CuZr2B2 (Cmmm), same cell size and shape as Ti2CuB2 by TM => electronic DOS in a window of about ±0.2 eV centered on the Fermi energy 0.423 states/eV per atom
Pd2LaSrP2 (P-3m1) by SCAN => electronic DOS in a window of about ±0.2 eV centered on the Fermi energy 0.225 states/eV per atom
Hf2Zr2CN3 (Pmm2) by LAK => electronic DOS in a window of about ±0.2 eV centered on the Fermi energy 0.293 states/eV per atom
Al3InN3As (Pm) by DFT (PBEsol) => electronic DOS in a window of about ±0.2 eV centered on the Fermi energy 0.075 states/eV per atom
CuNb2S5O (P1), +3% uniaxial strain along [010] by HSE12s => electronic DOS in a window of about ±0.2 eV centered on the Fermi energy 0.217 states/eV per atom, strain-induced change in total energy 2.988 meV/atom, uniaxial stress (tension positive) 1.519 GPa
PtRuZrSc (F-43m) by DFT-LDA => electronic DOS in a window of about ±0.2 eV centered on the Fermi energy 0.725 states/eV per atom, average band velocity magnitude at EF 4.433 10⁵ m/s, single-crystal elastic constant C11 176.2 GPa, single-crystal elastic constant C12 190.1 GPa, single-crystal elastic constant C44 66.08 GPa
In5N2PAs2 (R3m), +1.6% (0001) biaxial strain by HISS => electronic DOS in a window of about ±0.2 eV centered on the Fermi energy 0.047 states/eV per atom, strain-induced change in total energy 5.315 meV/atom, direction-averaged in-plane stress σip (positive for tension) 2.406 GPa
WNbSSe3 (P3m1), -0.8% (0001) biaxial strain by BEEF-vdW => electronic DOS in a window of about ±0.2 eV centered on the Fermi energy 0.556 states/eV per atom, strain-induced change in total energy 1.878 meV/atom, direction-averaged in-plane stress σip (positive for tension) -1.547 GPa
hexagonal vanadium disilicide by DFT (PBEsol) => electronic DOS in a window of about ±0.2 eV centered on the Fermi energy 0.587 states/eV per atom
AuPdRhZr (Pmmm), uniaxially strained by -1.6% along [010] by hybrid DFT (HSE06) => electronic DOS in a window of about ±0.2 eV centered on the Fermi energy 0.119 states/eV per atom, strain-induced change in total energy 2.512 meV/atom, uniaxial stress (tension positive) -3.152 GPa
HfScAg8 (P4/m) by OFR2 => electronic DOS in a window of about ±0.2 eV centered on the Fermi energy 0.233 states/eV per atom
TiPt2SSe5 (P3m1) by r2SCAN+D3(BJ) => electronic DOS in a window of about ±0.2 eV centered on the Fermi energy 0.137 states/eV per atom
Au2ScYGe2 (P3m1), +1.6% biaxial strain parallel to (0001), zero out-of-plane strain by hybrid DFT (HSE06) (remark: doubtful: the average over energy may be far from the value at the Fermi level itself, and can even change the other way) => electronic DOS in a window of about ±0.2 eV centered on the Fermi energy 0.176 states/eV per atom
CdO (cadmium(II) oxide) (Fm-3m) by WC => electronic DOS in a window of about ±0.2 eV centered on the Fermi energy 0.238 states/eV per atom, average band velocity magnitude at EF 2.339 10⁵ m/s
ordered PbGe0.5Si3.5 (R3m), same cell size and shape as Sn2GeSi7 by r2SCAN+SOC => electronic DOS in a window of about ±0.2 eV centered on the Fermi energy 0.092 states/eV per atom
Hf2S (dihafnium sulfide) (P6_3/mmc), +2.4% (10-10) biaxial strain by HSE12s+SOC (remark: doubtful) => electronic DOS in a window of about ±0.2 eV centered on the Fermi energy 0.427 states/eV per atom
CoMgGe (P4/nmm), +1.5% (001) biaxial strain by HISS => electronic DOS in a window of about ±0.2 eV centered on the Fermi energy 0.282 states/eV per atom, strain-induced change in total energy 4.265 meV/atom, direction-averaged in-plane stress σip (positive for tension) 3.042 GPa
AuCu3-type Tl3Y (Pm-3m) by optB88-vdW => electronic DOS in a window of about ±0.2 eV centered on the Fermi energy 0.552 states/eV per atom, average band velocity magnitude at EF 6.438 10⁵ m/s
Ni4CoZr (F-43m), at 2.5 GPa by r2SCAN+rVV10 => electronic DOS in a window of about ±0.2 eV centered on the Fermi energy 0.637 states/eV per atom, spin polarization near the Fermi level -45.21 %, maximum atom-resolved spin moment 1.829 Bohr magnetons
perovskite NiLaO3 (R-3c) by MS1 => electronic DOS in a window of about ±0.2 eV centered on the Fermi energy 0.292 states/eV per atom
GaRh2V (Fm-3m) by DFT-LDA => electronic DOS in a window of about ±0.2 eV centered on the Fermi energy 1.384 states/eV per atom, average band velocity magnitude at EF 1.798 10⁵ m/s, spin polarization near the Fermi level 52.67 %, maximum atom-resolved spin moment 0.943 Bohr magnetons
AgLiZr (P4/nmm) by vdW-DF => electronic DOS in a window of about ±0.2 eV centered on the Fermi energy 0.425 states/eV per atom
CuAgLi (P3m1), same cell size and shape as PdAgCu by DFT (r2SCAN) => electronic DOS in a window of about ±0.2 eV centered on the Fermi energy 0.277 states/eV per atom, average band velocity magnitude at EF 10.75 10⁵ m/s, isotropically averaged Drude plasma energy 7.745 eV, unscreened plasma energy in the basal plane 8.571 eV, Drude plasma energy ħω_p along the c axis 5.749 eV, ρ0λ averaged over transport directions 9.112 10⁻¹⁶ Ω m²
YAg3Ge (P4mm) by GAM => electronic DOS in a window of about ±0.2 eV centered on the Fermi energy 0.549 states/eV per atom
LaYCu2 (Amm2) by WC => electronic DOS in a window of about ±0.2 eV centered on the Fermi energy 0.959 states/eV per atom, average band velocity magnitude at EF 2.545 10⁵ m/s
CuNb3N (Pm-3m), same cell size and shape as Nb3AuN by DFT (PBEsol) => electronic DOS in a window of about ±0.2 eV centered on the Fermi energy 0.903 states/eV per atom, isotropically averaged Drude plasma energy 4.166 eV, ρ0λ averaged over transport directions 9.045 10⁻¹⁶ Ω m²
NbMoS2Se2 (P-6m2), same cell size and shape as MoVS2Se2 by HSE06+D3(BJ) => electronic DOS in a window of about ±0.2 eV centered on the Fermi energy 0.372 states/eV per atom
Si3CGe2 (I-4m2), uniaxially strained by -1.2% along [110] by DFT (r2SCAN) => electronic DOS in a window of about ±0.2 eV centered on the Fermi energy 0.042 states/eV per atom, strain-induced change in total energy 1.174 meV/atom, uniaxial stress (tension positive) -1.810 GPa
VAl3 (vanadium trialuminide) (Pm-3m), at 12 GPa by HISS => electronic DOS in a window of about ±0.2 eV centered on the Fermi energy 0.365 states/eV per atom, average band velocity magnitude at EF 5.709 10⁵ m/s
delta-tungsten mononitride (P-6m2), [0001], [1-100] shear strain component = +0.75% by mBEEF => electronic DOS in a window of about ±0.2 eV centered on the Fermi energy 0.477 states/eV per atom, average band velocity magnitude at EF 7.553 10⁵ m/s, strain-induced change in total energy 0.279 meV/atom, shear stress 0.932 GPa
HfSnSe4 (Cmmm) by hybrid DFT (HSE06) => electronic DOS in a window of about ±0.2 eV centered on the Fermi energy 0.077 states/eV per atom
Ni3Mo (P6_3/mmc) by OFR2 => electronic DOS in a window of about ±0.2 eV centered on the Fermi energy 1.016 states/eV per atom, total-energy difference E − E_I4/mmm 33.74 meV/atom